Calculated properties

We ran vdW-DF-C09 on B2 MgAg (ε_biax = -1.5% in the (111) plane) (remark: without LO-TO splitting) and found that its ω_max(Γ) is 227 cm⁻¹.

When MnFe2Pt4Ni5 [Pmm2] (ε_biax = +2% in the (100) plane) is calculated with r²SCAN, the theoretical energy gap is 0.0 eV.

When Ba3HfTi2O9 [Amm2] is calculated with r²SCAN, the a is 12.05 Å, the unit cell dimension b is 5.800 Å, the lattice parameter c is 5.830 Å, the ρ_calc is 6.769 g/cm³ and the mean nearest-neighbor separation is 2.108 Å.

When CdHgS2 [P3m1] is calculated with PET-MAD-S 1.6 (machine-learned potential) (remark: without LO-TO splitting), the ω_max(Γ) is 288 cm⁻¹.